Computed values

GFN1-xTB (tight binding) gives Ga3BP4 (P-4m2, tetragonal) a shear modulus (Hill average) of 43.58 GPa, a Young's modulus (Hill average) of 111.5 GPa, an elastic constant C11 of 145.7 GPa, an elastic constant C12 of 41.00 GPa, an elastic constant C13 of 61.80 GPa and an elastic constant C33 of 139.6 GPa. PET-OMAD-S (machine-learned potential) predicts that the zinc tungsten nitride ZnWN2 (P63/mmc, hexagonal) has an elastic constant C44 of 34.45 GPa and a Poisson's ratio (Hill average) of 0.355. r2SCAN meta-GGA gives the copper mercury indium telluride CuHgInTe3 (Cm, monoclinic) an energy of formation of -0.31 eV per atom. vdW-DF2 gives MnGeF6 (P-1) a net moment of 0.00 μB per atom. PET-OMat-S (machine-learned potential) gives Hf3FeAl4 (P4/mmm) (remark: without LO-TO splitting) a top optical phonon of 380 cm⁻¹. DFT-LDA gives the tin lead hafnium oxide SnPbHf2O6 (R3m, rhombohedral) a hole mass (harmonic mean over directions) of 1.036 m_e. HSEsol predicts that the cadmium tin selenide Cd3SnSe4 (I-42m, tetragonal) (+1% uniaxial deformation along [100]) has a volume of 30.1 Å³ per atom. vdW-DF-cx predicts that intermetallic Pd2InSn (P4/mmm, tetragonal) has a density of states within about 0.2 eV of the Fermi level of 0.321 states/eV per atom.